Within DFT-r2SCAN, P_C at an a-type edge threading dislocation in hexagonal SiC in P6_3mc (4H polytype, Burgers vector 1/3⟨11-20⟩, line along [0001], glide plane (1-100), lowest core structure found, one defect per 10.1 Å of line) (remark: this method missed its lab check in Si; may not be converged with the cell's size; a better reconstructed core would probably bind less) is found to have a binding energy to the dislocation (positive if they attract, Fermi level 0.69 eV above the valence band) of 3.61 eV and a binding energy to the dislocation (positive if they attract, Fermi level 1.38 eV above the valence band) of 4.10 eV.
Within dielectric-dependent r2SCAN hybrid on r2SCAN geometries, Mn dopant on the Si lattice site at the Shockley partial with 90° between its line and Burgers vector in cubic Si in Fd-3m (Burgers vector 1/6⟨112⟩, line along ⟨110⟩, glide plane (111), core structure: glide set, with the single-period reconstruction, one defect per 15.4 Å of line) (remark: the same calculation in r2SCAN missed its lab check) is found to have a binding energy to the dislocation (positive if they attract, charge 0) of 1.48 eV.